Calculated properties

Q: What does G0W0@ωB97X-D3(BJ)//ωB97X-D3(BJ) give for gaseous Mo(MeCp) (name: (methylcyclopentadienyl)molybdenum) (remark: not checked against measurements)?
A: The binding energy of occupied level 7 (counted from the highest, with levels of like energy grouped) is 9.2 eV, the binding energy of occupied level 8 (counted from the highest, with levels of like energy grouped) is 9.6 eV, the binding energy of occupied level 9 (counted from the highest, with levels of like energy grouped) is 12.3 eV, the binding energy of occupied level 10 (counted from the highest, with levels of like energy grouped) is 12.6 eV, the binding energy of occupied level 11 (counted from the highest, with levels of like energy grouped) is 12.7 eV and the binding energy of occupied level 12 (counted from the highest, with levels of like energy grouped) is 13.2 eV.

Q: What does G0W0@ωB97X-D3(BJ)//ωB97X-D3(BJ) give for gaseous Si(CH2SiMe3)F3 (name: trifluoro(trimethylsilylmethyl)silane)?
A: The binding energy of occupied level 7 (counted from the highest, with levels of like energy grouped) is 15.0 eV, the binding energy of occupied level 8 (counted from the highest, with levels of like energy grouped) is 15.1 eV, the binding energy of occupied level 9 (counted from the highest, with levels of like energy grouped) is 15.1 eV, the binding energy of occupied level 10 (counted from the highest, with levels of like energy grouped) is 15.7 eV, the binding energy of occupied level 11 (counted from the highest, with levels of like energy grouped) is 15.8 eV and the binding energy of occupied level 12 (counted from the highest, with levels of like energy grouped) is 16.2 eV.

Q: What does G0W0@ωB97X-D3(BJ)//ωB97X-D3(BJ) give for gaseous ScI2 (name: scandium diiodide) (remark: not checked against measurements)?
A: The binding energy of occupied level 7 (counted from the highest, with levels of like energy grouped) is 39.4 eV.

Task: estimate the G0W0@ωB97X-D3(BJ)//ωB97X-D3(BJ) result for gaseous Mo(CO)(N2) (name: carbonyl(dinitrogen)molybdenum) (remark: not checked against measurements; a ground state's spin is unsure).
Answer: binding energy of occupied level 7 (counted from the highest, with levels of like energy grouped) 14.7 eV, binding energy of occupied level 8 (counted from the highest, with levels of like energy grouped) 15.0 eV, binding energy of occupied level 9 (counted from the highest, with levels of like energy grouped) 16.1 eV, binding energy of occupied level 10 (counted from the highest, with levels of like energy grouped) 16.7 eV, binding energy of occupied level 11 (counted from the highest, with levels of like energy grouped) 18.0 eV and binding energy of occupied level 12 (counted from the highest, with levels of like energy grouped) 19.9 eV

Q: What does G0W0@ωB97X-D3(BJ)//ωB97X-D3(BJ) give for gaseous CCl (name: chloromethylidyne radical) (remark: not checked against measurements)?
A: The binding energy of occupied level 7 (counted from the highest, with levels of like energy grouped) is 19.3 eV, the binding energy of occupied level 8 (counted from the highest, with levels of like energy grouped) is 20.1 eV and the binding energy of occupied level 9 (counted from the highest, with levels of like energy grouped) is 28.3 eV.

Task: estimate the G0W0@ωB97X-D3(BJ)//ωB97X-D3(BJ) result for gaseous ClO2F (name: fluorodioxochlorine).
Answer: binding energy of occupied level 7 (counted from the highest, with levels of like energy grouped) 18.9 eV and binding energy of occupied level 8 (counted from the highest, with levels of like energy grouped) 19.6 eV

Q: What does G0W0@ωB97X-D3(BJ)//ωB97X-D3(BJ) give for gaseous nPrSH (name: 1-propanethiol)?
A: The binding energy of occupied level 7 (counted from the highest, with levels of like energy grouped) is 15.0 eV, the binding energy of occupied level 8 (counted from the highest, with levels of like energy grouped) is 15.9 eV and the binding energy of occupied level 9 (counted from the highest, with levels of like energy grouped) is 19.6 eV.

Task: estimate the G0W0@ωB97X-D3(BJ)//ωB97X-D3(BJ) result for gaseous ScCl2(OiPr) (name: dichloro(isopropoxo)scandium) (remark: not checked against measurements).
Answer: binding energy of occupied level 7 (counted from the highest, with levels of like energy grouped) 12.6 eV, binding energy of occupied level 8 (counted from the highest, with levels of like energy grouped) 13.4 eV, binding energy of occupied level 9 (counted from the highest, with levels of like energy grouped) 14.0 eV, binding energy of occupied level 10 (counted from the highest, with levels of like energy grouped) 14.3 eV, binding energy of occupied level 11 (counted from the highest, with levels of like energy grouped) 15.3 eV and binding energy of occupied level 12 (counted from the highest, with levels of like energy grouped) 15.9 eV

Q: What does G0W0@ωB97X-D3(BJ)//ωB97X-D3(BJ) give for gaseous WO2H (name: hydridodioxotungsten) (remark: not checked against measurements)?
A: The binding energy of occupied level 7 (counted from the highest, with levels of like energy grouped) is 13.7 eV, the binding energy of occupied level 8 (counted from the highest, with levels of like energy grouped) is 14.2 eV, the binding energy of occupied level 9 (counted from the highest, with levels of like energy grouped) is 14.7 eV and the binding energy of occupied level 10 (counted from the highest, with levels of like energy grouped) is 28.6 eV.

Task: estimate the G0W0@ωB97X-D3(BJ)//ωB97X-D3(BJ) result for gaseous CFI3 (name: fluorotriiodomethane).
Answer: binding energy of occupied level 7 (counted from the highest, with levels of like energy grouped) 17.1 eV

Task: estimate the G0W0@ωB97X-D3(BJ)//ωB97X-D3(BJ) result for gaseous ScCl3(py) (name: trichloro(pyridine)scandium) (remark: not checked against measurements).
Answer: binding energy of occupied level 7 (counted from the highest, with levels of like energy grouped) 12.4 eV, binding energy of occupied level 8 (counted from the highest, with levels of like energy grouped) 12.7 eV, binding energy of occupied level 9 (counted from the highest, with levels of like energy grouped) 14.4 eV, binding energy of occupied level 10 (counted from the highest, with levels of like energy grouped) 15.3 eV, binding energy of occupied level 11 (counted from the highest, with levels of like energy grouped) 15.8 eV and binding energy of occupied level 12 (counted from the highest, with levels of like energy grouped) 16.3 eV